With r2SCAN-L, we obtain for Ag2In3Sn (Fmm2) a volume per atom of 23.2 Å³/atom.

With AM05, we obtain for Ba2ScO3Cl (P4/nmm) a volume per atom of 18.5 Å³/atom.

Calculations on LaRuRhAs2 (I-4m2) with vdW-DF2 yield a volume per atom of 21.4 Å³/atom.

Calculations on Ti2Mo2Se5Te3 (P3m1) ((0001) in-plane biaxial strain of +1%) with vdW-DF3-opt1 yield a volume per atom of 23.0 Å³/atom.